{"compound": "α-cristobalite SiO2(101) with 4.9 single silanols per nm²", "system": "C atom (in C7H11Ru; bonded to H, 2 C and Ru) of the adsorbed product of the step O-H* + Ru(EtCp)(dmpd) → O-Ru(dmpd)* + EtCpH (dmpd = 2,4-dimethylpentadienyl), coverage 0.61 per nm²", "method": "HSE06 ΔSCF on r2SCAN+rVV10 geometries", "remark": "not checked against measurements; the product may have lower forms", "core-level C 1s binding-energy shift (relative to C bonded to H, 2 C and Ru in gaseous Ru(EtCp)(dmpd), C-C 1.43 Å, C-Ru 2.22 Å) [eV]": 0.90}
{"compound": "hydroxylated monoclinic HfO2(-111), with 2.3 terminal OH and 2.3 bridging OH per nm²", "system": "C atom (in C4H13N2OSn; bonded to 3 H and N; one of 4 alike) of the adsorbed product of the step O-Sn(NMe2)3* + H2O → O-Sn(NMe2)2(OH)* + HNMe2 (earlier: Sn(NMe2)4 binds at O-H and loses NMe2 as HNMe2), coverage 0.76 per nm²", "method": "PBEsol ΔSCF on r2SCAN+rVV10 geometries", "remark": "not checked against measurements; the product may have lower forms", "C 1s BE shift vs. C bonded to 3 H and N in Sn(NMe2)4(g) [eV]": -0.15}